DFT results

[ωB97M-V//r²SCAN+rVV10] AlMe3 adsorbed on α-cristobalite SiO2(101) with 4.9 Cl per nm², adsorbed as the whole molecule, 0.61 per square nanometre (remark: not checked against measurements; counts from the monomer, though the vapour can be largely dimers; at best metastable, as a reacted form is lower in r2SCAN+rVV10): ΔE_ads (negative means binding) = -0.46 eV